Calculated properties

| Compound | Space group | observed | Theory | Result |
|---|---|---|---|---|
| wurtzite CdTe | P63mc, hexagonal | a = 4.58, c = 7.5 Å (wurtzite), density 5.9 g/cm³ (wurtzite, 300 K) | r2SCAN | cell length a 4.632 Å; lattice parameter c 7.597 Å; density 5.647 g/cm³; mean nearest-neighbour distance 2.839 Å; shortest Te nearest-neighbour distance 2.839 Å; largest Te–ligand distance in the first coordination shell 2.844 Å |
| dolomite CaMgC2O6 | - | a = 4.808, c = 16.01 Å (dolomite, hexagonal axes), density 2.85 g/cm³ (dolomite) | PBEsol | cell length a 4.813 Å; lattice parameter c 15.88 Å; density 2.884 g/cm³; mean nearest-neighbour distance 1.477 Å |